Calculated properties

monoclinic VSi23O48 in C2, monoclinic by r2SCAN meta-GGA (remark: the magnetic order is undecided) -> net spin moment 0.01 μB per atom
orthorhombic Ca2Pd2Cd in Immm, orthorhombic by r2SCAN meta-GGA -> cell volume per atom 22.6 Å³ per atom
cubic ordered Zr0.25Ti0.75N in Pm-3m, cubic by r2SCAN+rVV10 -> bulk modulus B0 286 GPa
tetragonal Ni9InSb2 in P4/mmm, tetragonal by r2SCAN meta-GGA -> heat of formation -0.09 eV atom⁻¹
monoclinic ordered Ge0.1Si2.9N4 in Pm, monoclinic by r2SCAN meta-GGA -> net spin moment 0.00 μB per atom
hexagonal Zr3Ta2Ga3 (0001) surface in P63/mcm, hexagonal by r2SCAN+rVV10 -> surface energy γ 2.55 J m⁻²
tetragonal Ca4AuCd3 in P4/mmm, tetragonal by r2SCAN meta-GGA -> G 20 GPa, Young's modulus E 52 GPa
monoclinic MnSi17N24 in Pm, monoclinic by r2SCAN meta-GGA -> calculated density 3.27 g/cc, energy relative to competing phases 51 meV per atom, atomization energy per atom 5.89 eV atom⁻¹